Simulation summary

HSE06 hybrid DFT run on indium chromium oxide InCrO₃ [R3̄] finished: theoretical E_g^dir = 3.89 eV
HSE06 hybrid DFT run on Pd₂P₃S [Pbcn] finished: theoretical E_g^dir = 1.49 eV
HSE06 hybrid DFT run on zircon-type NbBO₄ finished: theoretical E_g^dir = 4.31 eV, theoretical electronic band gap E_g with SOC included = 4.28 eV
HSE06 hybrid DFT run on potassium sodium copper sulfide KNaCu₆S₄ [C2/m] finished: theoretical E_g^dir = 1.56 eV
HSE06 hybrid DFT run on Ga₄O₃(AsO₄)₂ [P1] finished: theoretical E_g^dir = 4.21 eV
r2SCAN+U run on Li2VO3 [C2/m] finished: theoretical E_g^dir = 1.51 eV
r2SCAN meta-GGA run on lanthanum bismuth oxide La₂Bi₄O₉ [C2] finished: theoretical E_g^dir = 2.07 eV
HSE06+D3 run on BONH₂ [P2₁2₁2₁] finished: theoretical E_g^dir = 5.67 eV, mass density = 1.55 g/cm³, signed distance to the hull of all other phases (positive above) = 78 meV per atom